the reaction Mo(PF3)6* → Mo(PF3)5* + PF3* on Mo/Si-terminated tetragonal MoSi2(110) by harmonic transition-state theory on RPBE//rev-vdW-DF2 (remark: only an estimate, as no saddle converged) => base-10 logarithm of the per-site reverse rate constant in s⁻¹ at 300 °C and unit coverages -0.7, log10 γ at 300 °C, γ = reaction probability per gas-surface collision -22.4
elementary step NH2* → NH* + H* on NH-precovered Ru(10-15) (8.9 NH/nm²), cell cross-section 1.35 nm^2 by harmonic transition-state theory on r2SCAN+rVV10//rev-vdW-DF2 (remark: the same calculation in rev-vdW-DF2 missed its lab check on clean surfaces' barriers; the layer rearranges into a higher form than its reference, and a lower one may exist) => base-10 logarithm of the per-site reverse rate constant in s⁻¹ at 300 °C and unit coverages 4.3
dissociation of adsorbed Si2H6 into 2 adsorbed SiH3 on Mo(110) at a F precoverage of 7.1 nm⁻², cell cross-section 1.12 nm^2 by harmonic transition-state theory on optB88-vdW//rev-vdW-DF2 (remark: the same calculation in rev-vdW-DF2 missed its lab check on clean surfaces' barriers; the layer rearranges into a higher form than its reference, and a lower one may exist; an adsorbed state may be short-lived; no saddle, and the path may rise further) => base-10 logarithm of the per-site reverse rate constant in s⁻¹ at 300 °C and unit coverages 12.4
Ir(cyclo[CCH2CH2CHCHCH2CH2CH])(MeCp)(a) → Ir(MeCp)(a) + cyclo[CCH2CH2CHCHCH2CH2CH](a) on the Ir(100) facet by harmonic transition-state theory on RPBE//rev-vdW-DF2 (remark: a much lower path may exist; no saddle, and the path may rise further) => base-10 logarithm of the per-site reverse rate constant in s⁻¹ at 300 °C and unit coverages -4.1
the reaction Rh(acac)(cod)* + O* → Rh(cyclo[CCH2CH2CHCHCH2CH2CH])(acac)* + OH* on Rh(211), acac: acetylacetonate, cod: 1,5-cyclooctadiene by harmonic transition-state theory on r2SCAN+rVV10//rev-vdW-DF2 (remark: the same calculation in rev-vdW-DF2 missed its lab check on barriers; an adsorbate's ring lies on the surface, and has nearly left its metal; the slab's lower magnetic state isn't used) => base-10 logarithm of the per-site reverse rate constant in s⁻¹ at 300 °C and unit coverages -3.2
surface reaction HCl(ads) → Cl(ads) + H(ads) on Al-terminated NiAl(100) by harmonic transition-state theory on r2SCAN+rVV10//rev-vdW-DF2 (remark: the same calculation in rev-vdW-DF2 missed its lab check on barriers; probably too high; no saddle, as the path falls straight to the products; a reactant or product has no intact minimum) => base-10 logarithm of the per-site reverse rate constant in s⁻¹ at 300 °C and unit coverages -5.1